DFT results

IrSi (Pnma), Ni migration by the vacancy mechanism, on Si's site, paired with a vacancy of Si, axes b < a < c by DFT-r2SCAN (remark: this method missed its lab check; an upper bound) → E_a for diffusion at constant c_v 0.44 eV
hydroxylated α-Al2O3(0001), with 15.3 bridging OH per nm², surface O atom (bonded to 2 Al, and to Co of the adsorbate; accepting an H bond from O; 0.1 Å below the adsorbate-free surface's top heavy atom) beside the adsorbed product of the step O-H* + CoCp2 → O-Co(C5H5)* + CpH, coverage 0.73 per nm² by PBEsol ΔSCF on r2SCAN+rVV10 geometries (remark: its lab check passed, but had no case like this; the program warned about the relaxation's electronic state; the product may have lower forms) → O 1s binding energy (referenced to the vacuum level of the adsorbate-free surface, calibrated to one measured line) 533.29 eV, O 1s BE shift from the substrate signal -1.05 eV